Computed values

According to HSE06 on r²SCAN geometries, an O atom (bonded to 3 Ga and 1 Zn; to 2 Ga and 1 Zn without the defect; 2.07 Å from the defect) at an O vacancy (charge +2; the missing O was bonded to 3 Ga; nearest metals Ga at 2.0 Å, Ga at 2.1 Å, Ga at 2.7 Å, Ga at 2.9 Å and Ga at 3.3 Å) in amorphous gallium zinc oxide with an atomic Ga:Zn ratio of 5:1 (remark: such values missed their lab check; a learned potential made the glass; includes a lasting rearrangement of the glass) has a ¹⁷O quadrupolar coupling constant C_Q of 5.07 MHz.
At the LAK on r²SCAN geometries level, an O atom (bonded to 1 In and 2 Ga at 1.82 to 2.14 Å) in amorphous oxide with a metal composition of In:Ga:Zn = 1:4:1 (melt-quench model no. 3, without defects) (remark: such values missed their lab check; a learned potential made the glass) shows a ¹⁷O quadrupolar coupling constant C_Q of 5.07 MHz.
According to HSE06 on r²SCAN geometries, an O atom (bonded to 1 In, 2 Ga and 1 Zn; to 1 In, 1 Ga and 1 Zn without the defect; 3.71 Å from the defect) at interstitial H (charge -1; as a hydroxyl; nearest metals Ga at 2.4 Å, In at 2.5 Å, In at 2.6 Å, Ga at 2.9 Å and In at 3.1 Å) in amorphous oxide with a metal composition of In:Ga:Zn = 3:1:1 (remark: such values missed their lab check; a learned potential made the glass; it may ionize in a larger cell; metals trap two of the electrons, and in HSE06 such forms are almost never as stable as charge +1; includes a lasting rearrangement of the glass) has a ¹⁷O quadrupolar coupling constant C_Q of 2.76 MHz.
At the LAK on r²SCAN geometries level, an O atom (bonded to 2 Ga and 2 Zn; 2.74 Å from the defect) at an O vacancy holding two H (charge +2; as one H on metal and a hydroxyl; the missing O was bonded to 2 Ga and 1 Zn; nearest metals Ga at 1.9 Å, Ga at 1.9 Å, Ga at 2.9 Å, Zn at 3.0 Å and Zn at 3.3 Å) in amorphous gallium zinc oxide with an atomic Ga:Zn ratio of 1:2 (remark: such values missed their lab check; a learned potential made the glass) shows a ¹⁷O quadrupolar coupling constant C_Q of 2.02 MHz.
According to LAK on r²SCAN geometries, an O atom (bonded to 4 Zn; 3.71 Å from the defect) at an O vacancy with one H 4.6 Å away (charge -1; as H on metal; the missing O was bonded to 3 In and 1 Zn; the metals nearest to the vacant site are In at 1.7 Å, In at 2.3 Å, In at 2.5 Å, In at 2.5 Å and Zn at 3.5 Å) in amorphous In-Zn oxide (In:Zn = 1:1) (remark: such values missed their lab check; a learned potential made the glass; it may ionize in a larger cell; metals trap two of the electrons, and in HSE06 such forms are almost never as stable as charge +1; the sign means little, as η is near 1) has a ¹⁷O quadrupolar coupling constant C_Q of 2.18 MHz.
According to HSE06 on r²SCAN geometries, an O atom (bonded to 2 In and 1 Ga; 3.03 Å from the defect) at an O vacancy holding one H (charge +1; as H on metal; the missing O was bonded to 3 In and 1 Ga; nearest metals Ga at 1.8 Å, In at 2.2 Å, In at 2.3 Å, In at 2.8 Å and Ga at 3.4 Å) in amorphous In-Ga oxide (In:Ga = 3:1) (remark: such values missed their lab check; a learned potential made the glass) has a ¹⁷O quadrupolar coupling constant C_Q of 4.32 MHz.
According to LAK on r²SCAN geometries, an O atom (bonded to 4 In at 2.18 to 2.28 Å) in amorphous form of In2O3 (melt-quench model no. 7, without defects) (remark: such values missed their lab check; a learned potential made the glass) has a ¹⁷O quadrupolar coupling constant C_Q of 2.03 MHz.
At the LAK on r²SCAN geometries level, an O atom (bonded to 4 In at 2.11 to 2.27 Å) (the lower in coupling of 2 such) in amorphous In-Ga-Zn oxide (In:Ga:Zn = 10:1:1) (defect-free, quenched sample 5) (remark: such values missed their lab check; a learned potential made the glass) shows a ¹⁷O quadrupolar coupling constant C_Q of 1.46 MHz.